First-principles data

Task: estimate the r²SCAN+U result for Cs2RbVF6 [R-3m].
Answer: atomic volume 19.7 A^3/atom

Q: What does DFT (r2SCAN) give for WFe5Al4 [P4/mmm, no. 123]?
A: The E_form is -0.13 eV atom⁻¹.